{"compound": "β-Si3N4(0001) surface with 6.0 NH2 groups and 6.0 NH groups per nm²", "system": "etch step (*N)2(*NH)Si(SH) + HCl(g) → (*N)2(*NH)SiCl + H2S(g) (HCl replacing SH), in-plane cell area of 1.50 nm²", "method": "r2SCAN+rVV10", "remark": "the saddle may be that of another motion; charges from the smooth valence density", "Bader charge on the reacting Si in the TS [e]": 2.93, "Bader charge on the reacting S in the TS [e]": -0.19, "Bader charge on the reacting Cl in the TS [e]": -0.75, "Bader charge on the reacting H in the TS [e]": 0.20}
{"compound": "amorphous SiO2 with 4.1×10¹⁴ OH/cm²", "system": "reaction O-H* + O-SiF3* → (O)2SiF2* + HF (later ligand exchange; following O-H* + SiF4 → O-SiF3* + HF; the grafted Si is bonded to one O of the surface), surface supercell of 1.45 nm²", "method": "r2SCAN+rVV10", "remark": "one patch of a glass that a learned potential made", "Bader charge on the reacting Si atom in the transition state [e]": 3.39, "Bader charge on the reacting F atom in the transition state [e]": -0.83}
{"compound": "4H-SiC(0001), with one H on each top Si atom", "system": "etch step (*C)3Si• + CF4(g) → (*C)3SiF + CF3(g) (the dangling bond taking F from CF4), 0.98 nm² cell", "method": "r2SCAN+rVV10", "remark": "on the hexagonally stacked one of this polytype's two terraces; charges from the smooth valence density", "Bader charge on the reacting Si in the TS [e]": 2.44, "Bader charge on the reacting C in the TS [e]": 2.30, "Bader charge on the reacting F in the TS [e]": -0.64}